1. BiSbTe3 (P3m1, trigonal), uniaxially strained by +1.5% along [11-20]: r2SCAN+D3(BJ) computed energy band gap 0.36 eV
2. GeSi2N4 (Pm, monoclinic): PET-OMat-S (machine-learned potential) E_f -0.79 eV per atom
3. ordered LiTa0.5Nb0.5O3 (R3, rhombohedral), uniaxially strained by +2.4% along [11-20]: PET-OMat-S+D3(BJ) (machine-learned potential) cell volume per atom 10.8 Å3/atom
4. Sn3SiGe4 (P3m1), -1.2% biaxial strain in the (11-20) plane: DFT (PBEsol) E(ε) − E(0) 3.243 meV/atom, average in-plane normal stress (+ tensile, − compressive) -1.564 GPa